We ran r²SCAN+D3(BJ) on AsSe₂ (C2/m) and found that its a is 14.98 Å, its lattice constant b is 3.847 Å, its cell length c is 5.705 Å, its crystal density is 5.055 g/cc, its average nearest-neighbor distance ⟨dNN⟩ is 2.373 Å and its conventional-cell β is 111.4 degrees.

We ran optB88-vdW on YScN2 (Pmmn) (-0.75% biaxial strain in the (001) plane) (remark: doubtful: the gap is so narrow that the bands may be crossed or inverted) and found that its calculated Eg (direct) is 0.059 eV.

When TaMoPt6 (P-6m2) is calculated with GGA-PBEsol, the bulk modulus is 295 GPa.

When Ba2AuAs (Fm-3m) is calculated with AM05, the mean atomic volume is 31.0 Å3/atom.

We ran HSE on the magnesium cadmium mercury oxide MgCd₂Hg₂O₅ (P1) (remark: doubtful: the cell and its end members may not have kept one structure) and found that its ΔE_mix vs. I4̄ MgCd₄O₅ and I4̄ MgHg₄O₅ is -5.051 meV atom⁻¹.

When the hafnium tin oxide HfSnO₄ (I4̄m2) ((110)-plane biaxial strain: +1.6%, cell clamped out of plane) is calculated with r²SCAN, the total energy per atom referenced to zero strain is 7.748 meV atom⁻¹ and the average in-plane stress (σxx + σyy)/2 (tensile > 0) is 5.839 GPa.

When MgLuNS (P4/mmm) is calculated with HSE, the calculated band-gap energy is 1.75 eV.

When intermetallic W₃Nb (Pmm2) is calculated with SevenNet-0 (machine-learned potential), the Hill-averaged shear modulus GH is 74.58 GPa, the aggregate Young's modulus Y (VRH) is 206.0 GPa, the Hill-averaged Poisson ratio is 0.381, the polycrystalline longitudinal elastic wave velocity vl is 4.934 km s⁻¹, the aggregate shear-wave velocity VS is 2.163 km s⁻¹ and the Debye temperature from elastic constants is 284.0 K.